According to PBEsol, CuIn2PSe2 (I-4m2, #119) has a cell volume per atom of 24.5 Å³/atom. At the PBEsol level, SrCaCu4O6 (Pmm2) shows a mean nearest-neighbour (NN) distance of calcium for a coordination number of 8 of 2.574 angstrom. At the EAM (force field) level, Co3AgCu2 (P3m1, #156) shows a Voigt–Reuss–Hill shear modulus of 44.14 GPa, an E_Hill of 119.8 GPa, a second-order elastic constant C11 of 210.7 GPa, a second-order elastic constant C12 of 106.7 GPa, a second-order elastic constant C13 of 94.56 GPa and a second-order elastic constant C33 of 253.2 GPa. At the HSE06+D3(BJ) level, tellurium at the selenium position (Te_Se) (3-fold site) in TiSe5 (Cmcm, #63) (dopant: Te, 5%) (remark: doubtful: the k-points may have missed a band edge, or a crossing of bands) shows a calculated E_gap (HOMO-LUMO) of 0.046 eV. At the r2SCAN level, a (110)-oriented surface of MgNi2H3 (Cmce, #64) (4.0 Å thick film) shows a film thickness t from the outermost nuclear positions of 3.216 angstrom and a min. internuclear distance of 1.573 angstrom. According to PBEsol, iridium at the titanium position (Ir_Ti) in Ti2Ag (I4/mmm, #139) (1 of 18 replaced) has a substitutional energy of -0.60 eV. At the PBEsol level, tin at the gallium position (Sn_Ga) (10-fold site) in ScIr2Ga4 (R-3m, #166) (1 of 16 replaced) shows a N(E) within ~0.4 eV of E_F of 0.440 states/eV per atom. At the r2SCAN+SOC level, a (110)-oriented surface of MgTaIrZn (F-43m, #216) (4.4 Å thick film) shows a calculated electronic band gap of 0.00 eV. At the rev-vdW-DF2 level, Os2O2Br3Cl (C2, #5) (remark: doubtful) shows a N(E) within ~0.4 eV of E_F of 0.280 states/eV per atom. According to PET-OMat-S (machine-learned potential), ScAlN2 (P-4m2) has a θ_D from elastic constants of 624.4 K. According to PBEsol+D3(BJ), K2AlH5 (P4/mmm, #123) has a calculated largest gap near E_F of 2.130 eV and a calculated E_gap (HOMO-LUMO) of 2.130 eV. At the HSE06 level, a (10-10)-oriented surface of HfMo2N3 (P6_322, #182) (8.7 Å thick film) shows a calculated electronic band gap of 0.00 eV. At the r2SCAN+SOC level, phosphorus at the sulfur position (P_S) (site 2 of 4) in a sheet of TaMo3S4Se4 (1 of 12 replaced) (remark: doubtful: it includes the strain energy of another functional's geometry) shows a substitutional energy of 1.83 eV. At the r2SCAN level, a neutral tantalum monovacancy (V_Ta) in Ta2O5 (Cmmm, #65) (28-atom supercell, Ta-rich conditions) shows an energy of formation of 14.55 eV. According to HISS, La2Pt3GaSi4 (C222) has a N(E) within ~0.4 eV of E_F of 0.254 states/eV per atom. At the HSE06 level, a (11-20)-oriented surface of Na2AgAuTe2 (P-6m2, #187) (7.0 Å thick film) shows an electron affinity χ of 3.30 eV. At the HSE06+D3(BJ) level, a neutral Mo vacancy (next to 4 S and 2 Te) in Mo3ReS7Te (Pm) (24-atom cell) shows a net spin magnetization integrated over the cell of 0.732 μB and a maximum site-projected spin moment of 0.478 μB. According to rVV10, a (0001)-oriented surface of Co3Zn2Ge2 (R-3m, #166) (19.3 Å thick film) (remark: doubtful: it includes the strain energy of another functional's geometry) has a γ_surf of 1.54 J/m2. At the r2SCAN level, Au3Ag2In (P2/m, #10) shows a unit cell dimension a of 4.300 angstrom, a unit-cell parameter b of 7.776 angstrom, a lattice parameter c of 6.785 angstrom, a calculated density of 14.07 g/cm^3, a mean nearest-neighbour (NN) spacing of 2.881 angstrom and a β (conventional cell) of 106.6 °. At the SevenNet-l3i5 (machine-learned potential) level, La3NiSi3 (Imm2, #44) shows a cell volume per atom of 23.6 Å³/atom. According to PBEsol, a neutral arsenic monovacancy (V_As) in KCaAs (P4/nmm, #129) (24 atoms per supercell, pure elements as reference) has an energy of formation of 3.61 eV. At the r2SCAN level, a (100)-oriented surface of AuAg4In (C2/m, #12) (4.3 Å thick film) (remark: doubtful) shows a N(E) within ~0.2 eV of E_F of 0.353 states/eV per atom. According to DD-r2SCANH+SOC, rhombohedral Bi2Se3 (R-3m) has a calculated E_gap (HOMO-LUMO) of 0.118 eV. At the WC level, a neutral ruthenium monovacancy (V_Ru) in a sheet of RuS (36-atom supercell) shows a N(E) within ~0.4 eV of E_F of 0.333 states/eV per atom. According to PET-OMat-S (machine-learned potential), Bi substituting for Te in Hg4S2SeTe (I-42m) (1 in 4) has a substitutional energy of 1.13 eV. According to r2SCAN+rVV10, Ni5O8 (C2/m, #12) (remark: not the ground state) has a net magnetic moment μ of 0.31 μB per atom. At the r2SCAN level, Hf3TaMn4 (P4/mmm, #123) shows a unit cell dimension a of 3.125 angstrom and a lattice parameter c of 12.62 angstrom. At the PBEsol level, In substituting for Ge in Mn3Ge (P63/mmc) (25% In) shows a unit cell dimension a of 5.153 angstrom, a lattice parameter c of 4.132 angstrom, an average nearest-neighbor distance at the 12-coordinate dopant site of 2.619 angstrom and a lattice volume change on a per-atom basis of 3.364 %. At the SevenNet-l3i5 (machine-learned potential) level, Mn4Cr3Ru (Pmmm, #47) shows a highest Γ-point phonon frequency of the simulation cell of 260.0 1/cm. At the HSE06 level, CaMgLa2 (P4mm) shows a N(E) within ~0.2 eV of E_F of 0.993 states/eV per atom and an average Fermi velocity of 3.603 10⁵ m/s. According to PBEsol, AlW4 (I4/m, #87) has a cell volume per atom of 15.5 Å³/atom. At the PET-OMat-S (machine-learned potential) level, CaZn2AlSi (Imm2, #44) shows a Voigt–Reuss–Hill shear modulus of 42.91 GPa, an E_Hill of 105.2 GPa, a ν_VRH of 0.226, a longitudinal sound velocity v_l (polycrystalline) of 5.502 km s⁻¹, a polycrystalline transverse sound velocity of 3.272 km s⁻¹ and a θ_D from elastic constants of 406.2 K.